With r²SCAN + harmonic transition-state theory, we obtain for V_O near the a-Al2O3/a-In3GaZn2O8 interface (0.6 Å into the amorphous In3GaZn2O8 from interface 2, total charge 0, reaction: the O vacancy + H2 → 2 H on its cations) (remark: one path at one site in one model; more than one step, with one saddle converged; the products have a lower arrangement; a lower spin state wasn't relaxed; only H's modes are counted; no tunnelling; not checked against measurements) a H/D KIE for the reverse step at 125 °C of 1.8 and a H/D KIE for the reverse step at 400 °C of 1.6.

Calculations on O vacancy in the vicinity of the a-InGaZnO4/a-SiO2 interface (model no. 2) (5.3 Å into the amorphous SiO2 from interface 2, total charge +1, reaction: among the atoms of Si-H-Si, a step that breaks O-Si and Si-H and forms Si-Si and O-H) with r²SCAN + harmonic transition-state theory (remark: one path at one site in one model; a more direct path may be much lower; an end point may not be fully relaxed; may include a change elsewhere in the stack; more than one step, with one saddle converged; the products have a lower arrangement; only H's modes are counted; no tunnelling; not checked against measurements) yield a H/D KIE for the reverse step at 125 °C of 3.7 and a H/D KIE for the reverse step at 400 °C of 2.4.

Calculations on a Si dangling bond (backed by two Si and one Ge, a centre of the Pb family) near the interface of SiO2 on Si0.75Ge0.25(001) strained to Si (0.9 Å into the Si0.75Ge0.25 from interface 1, total charge 0, reaction: Si• + NH3 → Si-NH2 + H) with r²SCAN + harmonic transition-state theory (remark: one path at one site in one model; the bonds that change differ from those named; the released atom ends up bonded, not free; may include a change elsewhere in the stack; the products have a lower arrangement; only H's modes are counted; no tunnelling; not checked against measurements) yield a H/D KIE for the reverse step at 125 °C of 2.3 and a H/D KIE for the reverse step at 400 °C of 1.8.

Calculations on regular O site near the interface between amorphous InGaZnO4 and amorphous Al2O3 on top of it (3.8 Å into the amorphous InGaZnO4 from interface 1, total charge +1, reaction: O-H → H on another O, sought towards the channel's middle) with r²SCAN + harmonic transition-state theory (remark: one path at one site in one model; only H's modes are counted, with one too many at the saddle; no tunnelling; not checked against measurements) yield a H/D KIE for the reverse step at 125 °C of 2.1 and a H/D KIE for the reverse step at 400 °C of 1.5.